Calculated properties

## Zr2Rh2Au in P4/mbm
r²SCAN results
E_form: -0.8 eV/atom